We ran LDA (VWN) on Fe3Ni3Au2 (P2/m) (remark: doubtful: it includes the strain energy of another functional's geometry) and found that its energy of mixing from Fe3Ni5 and Fe3Au5 in the P2/m structure is 64.89 meV/atom. When Fe3Ni2Au3 (P2/m) is calculated with GGA-PBEsol (remark: doubtful: it includes the strain energy of another functional's geometry), the energy of mixing from Fe3Ni5 and Fe3Au5 in the P2/m structure is 32.54 meV/atom.